Calculated properties

We ran r2SCAN on CoRhSe4Ti in No. 8 and found that its cell parameter a is 13.24 Å, its b is 3.650 Å, its length of lattice vector c is 6.089 Å, its density ρ is 6.658 g/cm³, its average distance from each atom to its closest neighbor is 2.463 Å and its conventional unit-cell parameter β is 117.0 degrees. When C4Cr2NbTa in No. 166 (ordered R-3m structure with 40% unlike-atom pairs) is calculated with r2SCAN, the cell parameter a is 3.116 Å, the length of lattice vector c is 29.08 Å, the density ρ is 8.675 g/cm³ and the average distance from each atom to its closest neighbor is 2.150 Å. We ran PBEsol on tetragonal BaO3Ti in No. 99 and found that its cell parameter a is 3.959 Å, its length of lattice vector c is 4.036 Å, its density ρ is 6.120 g/cm³ and its average distance from each atom to its closest neighbor is 2.089 Å. In experiments on it, a = 3.99, c = 4.04 Å (tetragonal perovskite) and the density is 6.02 g/cm³ (300 K). When Li4O5U in No. 87 (+2.25% (001) biaxial strain) is calculated with r2SCAN, the cell parameter a is 6.840 Å, the length of lattice vector c is 4.389 Å, the density ρ is 5.592 g/cm³, the average distance from each atom to its closest neighbor is 2.033 Å, the minimum first-shell coordination distance d_min of U is 2.030 Å and the first-shell U bond distance (max.) is 2.194 Å. Experimentally, unstrained Li4O5U (tetragonal, I4/m) has a = 6.721, c = 4.451 Å. We ran PBEsol on MnFe2PtNi2 in C2/m and found that its cell parameter a is 8.155 Å, its b is 3.615 Å, its length of lattice vector c is 5.122 Å, its density ρ is 11.10 g/cm³, its average distance from each atom to its closest neighbor is 2.523 Å and its conventional unit-cell parameter β is 108.2 degrees. When Ag2CuS2 in No. 14 (at 8 GPa) is calculated with PBEsol, the cell parameter a is 3.285 Å, the b is 7.865 Å, the length of lattice vector c is 6.065 Å, the density ρ is 7.368 g/cm³, the average distance from each atom to its closest neighbor is 2.354 Å and the minimum first-shell coordination distance d_min of Cu is 2.237 Å. We ran r2SCAN on Al5InRb4 in No. 44 and found that its cell parameter a is 6.411 Å, its b is 15.88 Å, its length of lattice vector c is 6.532 Å, its density ρ is 2.955 g/cm³, its average distance from each atom to its closest neighbor is 3.051 Å and its minimum first-shell coordination distance d_min of In is 2.723 Å. We ran PBEsol on Ge2Nb3SiV3 in No. 189 (at 5 GPa) and found that its cell parameter a is 6.713 Å, its length of lattice vector c is 3.347 Å, its density ρ is 7.688 g/cm³, its average distance from each atom to its closest neighbor is 2.509 Å, its minimum first-shell coordination distance d_min of V is 2.385 Å and its first-shell V bond distance (max.) is 2.943 Å. When Al2GaSb3 in No. 186 is calculated with HSE06, the cell parameter a is 4.343 Å, the length of lattice vector c is 21.46 Å, the density ρ is 4.633 g/cm³ and the average distance from each atom to its closest neighbor is 2.664 Å. When As2BGa3N2 in No. 6 is calculated with PBEsol, the cell parameter a is 5.040 Å, the b is 2.770 Å, the length of lattice vector c is 7.867 Å, the density ρ is 6.020 g/cm³, the average distance from each atom to its closest neighbor is 1.949 Å and the conventional unit-cell parameter β is 92.57 degrees. When Al2As2In3Sb3 in No. 8 (-2% (001) biaxial strain) is calculated with HSE06, the cell parameter a is 14.26 Å, the b is 4.297 Å, the length of lattice vector c is 10.80 Å, the density ρ is 5.203 g/cm³, the average distance from each atom to its closest neighbor is 2.586 Å and the minimum first-shell coordination distance d_min of As is 2.455 Å. We ran r²SCAN+D3(BJ) on NbW3S3Se5 in P3m1 (at 3 GPa) and found that its cell parameter a is 3.254 Å, its length of lattice vector c is 24.65 Å, its density ρ is 8.343 g/cm³, its average distance from each atom to its closest neighbor is 2.484 Å, its minimum first-shell coordination distance d_min of W is 2.411 Å and its first-shell W bond distance (max.) is 2.524 Å. We ran r2SCAN on Al2Hf2O7 in No. 12 and found that its cell parameter a is 7.511 Å, its b is 7.253 Å, its length of lattice vector c is 5.217 Å, its density ρ is 6.407 g/cm³, its average distance from each atom to its closest neighbor is 1.805 Å and its conventional unit-cell parameter β is 107.5 degrees. When AsCsN2Zn4 in No. 123 is calculated with r2SCAN, the cell parameter a is 3.787 Å, the length of lattice vector c is 9.776 Å, the density ρ is 5.889 g/cm³ and the average distance from each atom to its closest neighbor is 2.324 Å. We ran PBEsol on AuNi2Pd9 in No. 123 (at 9 GPa) and found that its cell parameter a is 3.793 Å, its length of lattice vector c is 11.32 Å, its density ρ is 12.97 g/cm³, its average distance from each atom to its closest neighbor is 2.642 Å, its minimum first-shell coordination distance d_min of Pd is 2.632 Å and its first-shell Pd bond distance (max.) is 2.758 Å. When 4H-GeC in P63mc (-4.5% uniaxial strain along [0001]) is calculated with r2SCAN, the cell parameter a is 3.242 Å, the length of lattice vector c is 10.10 Å, the density ρ is 6.117 g/cm³, the average distance from each atom to its closest neighbor is 1.925 Å, the minimum first-shell coordination distance d_min of C is 1.920 Å and the first-shell C bond distance (max.) is 1.966 Å. We ran r2SCAN on CuHg2InS4 in Cm (-1.2% biaxial strain in the (100) plane) and found that its cell parameter a is 15.17 Å, its b is 3.990 Å, its length of lattice vector c is 6.876 Å, its density ρ is 6.326 g/cm³, its average distance from each atom to its closest neighbor is 2.396 Å and its minimum first-shell coordination distance d_min of S is 2.283 Å. We ran r2SCAN on Cr4Ru in No. 87 and found that its cell parameter a is 6.428 Å, its length of lattice vector c is 2.848 Å, its density ρ is 8.724 g/cm³, its average distance from each atom to its closest neighbor is 2.458 Å, its minimum first-shell coordination distance d_min of Ru is 2.552 Å and its first-shell Ru bond distance (max.) is 2.848 Å. We ran PBEsol on Fe4CoAl2 in R-3m (at 2 GPa) and found that its cell parameter a is 3.949 Å, its length of lattice vector c is 17.25 Å, its density ρ is 7.192 g/cm³ and its average distance from each atom to its closest neighbor is 2.384 Å. We ran r2SCAN on N4RuTi2Zr in No. 187 (at 3 GPa) and found that its cell parameter a is 2.970 Å, its length of lattice vector c is 10.86 Å, its density ρ is 6.888 g/cm³, its average distance from each atom to its closest neighbor is 2.136 Å, its minimum first-shell coordination distance d_min of Ru is 2.275 Å and its first-shell Ru bond distance (max.) is 2.275 Å. We ran PBEsol on Cu2MnNi5 in No. 139 (at 12 GPa) and found that its cell parameter a is 3.462 Å, its length of lattice vector c is 13.62 Å, its density ρ is 9.673 g/cm³, its average distance from each atom to its closest neighbor is 2.418 Å, its minimum first-shell coordination distance d_min of Ni is 2.410 Å and its first-shell Ni bond distance (max.) is 2.451 Å. When AlCo2Cu5 in No. 166 (under uniaxial strain of +1.5% in the [0001] direction) is calculated with PBEsol, the cell parameter a is 2.530 Å, the length of lattice vector c is 50.22 Å, the density ρ is 8.277 g/cm³, the average distance from each atom to its closest neighbor is 2.525 Å, the minimum first-shell coordination distance d_min of Cu is 2.521 Å and the first-shell Cu bond distance (max.) is 2.604 Å. We ran r2SCAN on Mg4IrPtAl2 in P-6m2 and found that its cell parameter a is 4.322 Å, its length of lattice vector c is 8.666 Å, its density ρ is 6.377 g/cm³, its average distance from each atom to its closest neighbor is 2.673 Å, its minimum first-shell coordination distance d_min of Pt is 2.496 Å and its first-shell Pt bond distance (max.) is 2.496 Å. We ran HSE06 on Al5As4InP2 in No. 156 (under uniaxial strain of -1% in the [1-100] direction) and found that its cell parameter a is 3.984 Å, its length of lattice vector c is 19.75 Å, its density ρ is 3.716 g/cm³, its average distance from each atom to its closest neighbor is 2.433 Å, its minimum first-shell coordination distance d_min of In is 2.545 Å and its first-shell In bond distance (max.) is 2.550 Å.